Computed values

[HSE06] La₈P₃NTe₄ (space group No. 166), neutral interstitial La, 32-atom cell: electronic DOS in a window of about ±0.4 eV centered on the Fermi energy = 0.314 states/eV per atom